DFT results

Task: estimate the PBE result for ordered InP₀.₅As₀.₅ (No. 160).
Answer: lattice constant a 4.294 Å, c 21.05 Å, density ρ 4.973 g/cc, average distance from each atom to its closest neighbor 2.607 Å and minimum distance between any two atoms 2.584 Å